With DFT-PBEsol, we obtain for YAuZnAl2 intermetallic (space group I4mm) (at the lattice parameters of YCuZnAl2) a product of resistivity and electron mean free path along the c direction of 13.53 10⁻¹⁶ Ω m².
With DFT-r2SCAN, we obtain for SrPdAu4 (space group P-6m2) a product of resistivity and electron mean free path along the c direction of 15.24 10⁻¹⁶ Ω m².
With DFT-r2SCAN, we obtain for SrCu2Ga3 intermetallic (space group P6/mmm) (at the lattice parameters of SrPd2Ga3) a product of resistivity and electron mean free path along the c direction of 13.02 10⁻¹⁶ Ω m².
With DFT-r2SCAN, we obtain for HfTaCd (space group P4/nmm) a product of resistivity and electron mean free path along the c direction of 37.92 10⁻¹⁶ Ω m².
With DFT-PBEsol, we obtain for HfVAl intermetallic (space group P4/nmm) a product of resistivity and electron mean free path along the c direction of 16.29 10⁻¹⁶ Ω m².
Calculations on Au3Ag2Sn intermetallic (space group R32) with DFT-r2SCAN yield a product of resistivity and electron mean free path along the c direction of 17.46 10⁻¹⁶ Ω m².
Calculations on Cd2AgZn intermetallic (space group P4mm) with DFT-PBEsol yield a product of resistivity and electron mean free path along the c direction of 9.549 10⁻¹⁶ Ω m².
With DFT-r2SCAN, we obtain for AuZn2Ga intermetallic (space group R3m) a product of resistivity and electron mean free path along the c direction of 10.75 10⁻¹⁶ Ω m².
Calculations on BaMg2AgGe (barium magnesium silver germanide) (space group I4mm) with DFT-r2SCAN yield a product of resistivity and electron mean free path along the c direction of 19.72 10⁻¹⁶ Ω m².
Calculations on zirconium diantimonide (ZrSb2) (space group P4/nmm) with DFT-PBEsol yield a product of resistivity and electron mean free path along the c direction of 52.55 10⁻¹⁶ Ω m².
Calculations on ZrNbTa2Ge2 (zirconium niobium tantalum germanide) (space group P4mm) with DFT-r2SCAN yield a product of resistivity and electron mean free path along the c direction of 27.83 10⁻¹⁶ Ω m².
Calculations on AgLaZnIn2 intermetallic (space group I-4m2) with DFT-PBEsol yield a product of resistivity and electron mean free path along the c direction of 12.91 10⁻¹⁶ Ω m².
Calculations on Ti3MoRh2 intermetallic (space group P4/mmm) (at the lattice parameters of Ti3MoCu2) with DFT-PBEsol yield a product of resistivity and electron mean free path along the c direction of 17.38 10⁻¹⁶ Ω m².
With DFT-PBEsol, we obtain for Ba2PtSi (space group R3m) a product of resistivity and electron mean free path along the c direction of 64.44 10⁻¹⁶ Ω m² and an isotropic Poisson ratio (VRH) of 0.331.
With DFT-r2SCAN, we obtain for La3Sb2Te (space group P-3m1) a product of resistivity and electron mean free path along the c direction of 31.32 10⁻¹⁶ Ω m².
Calculations on CaAgSi3 (space group I4mm) with DFT-PBEsol yield a product of resistivity and electron mean free path along the c direction of 54.15 10⁻¹⁶ Ω m².
With DFT-PBEsol, we obtain for Ca3Li2Al intermetallic (space group P4/mmm) a product of resistivity and electron mean free path along the c direction of 18.23 10⁻¹⁶ Ω m².
Calculations on Sr2CaAg intermetallic (space group P4mm) with DFT-r2SCAN yield a product of resistivity and electron mean free path along the c direction of 21.49 10⁻¹⁶ Ω m².
With DFT-r2SCAN, we obtain for BaNbCuAs2 (barium niobium copper arsenide) (space group I-4m2) a product of resistivity and electron mean free path along the c direction of 51.67 10⁻¹⁶ Ω m².
With DFT-PBEsol, we obtain for ZrSi2Ge (space group I4/mmm) a product of resistivity and electron mean free path along the c direction of 9.682 10⁻¹⁶ Ω m².
Calculations on ScIn2Al intermetallic (space group P4/mmm) with DFT-r2SCAN yield a product of resistivity and electron mean free path along the c direction of 13.81 10⁻¹⁶ Ω m².
Calculations on Zr2Hf3Ir intermetallic (space group R-3m) (at the lattice parameters of Zr2Ti3Ir) with DFT-PBEsol yield a product of resistivity and electron mean free path along the c direction of 11.80 10⁻¹⁶ Ω m².
With DFT-r2SCAN, we obtain for YAgGa (space group P-6m2) a product of resistivity and electron mean free path along the c direction of 17.64 10⁻¹⁶ Ω m².
Calculations on TiMoCu intermetallic (space group P4/nmm) with DFT-r2SCAN yield a product of resistivity and electron mean free path along the c direction of 16.68 10⁻¹⁶ Ω m².
With DFT-r2SCAN, we obtain for Hf3Ru2Ir intermetallic (space group P4/mmm) a product of resistivity and electron mean free path along the c direction of 21.45 10⁻¹⁶ Ω m².
With DFT-PBEsol, we obtain for PtAl4Sn intermetallic (space group P4/mmm) a product of resistivity and electron mean free path along the c direction of 15.40 10⁻¹⁶ Ω m².
With DFT-r2SCAN, we obtain for MoCu4 (space group I4/m) (on the lattice of MoNi4) a product of resistivity and electron mean free path along the c direction of 10.15 10⁻¹⁶ Ω m².
With DFT-r2SCAN, we obtain for YRh3B2 (yttrium rhodium boride) (space group P6/mmm) a product of resistivity and electron mean free path along the c direction of 5.767 10⁻¹⁶ Ω m².
With DFT-r2SCAN, we obtain for SrLaAg2Sn2 intermetallic (space group P-3m1) (at the lattice parameters of SrLaAg2Ge2) a product of resistivity and electron mean free path along the c direction of 116.0 10⁻¹⁶ Ω m².
Calculations on Ta4Mo (space group I4/m) with DFT-r2SCAN yield a product of resistivity and electron mean free path along the c direction of 4.815 10⁻¹⁶ Ω m².
With DFT-r2SCAN, we obtain for Rh2Sb (rhodium antimonide) (space group P63/mmc) a product of resistivity and electron mean free path along the c direction of 14.71 10⁻¹⁶ Ω m².
With DFT-r2SCAN, we obtain for BaAg2InSn intermetallic (space group I-4m2) a product of resistivity and electron mean free path along the c direction of 26.36 10⁻¹⁶ Ω m².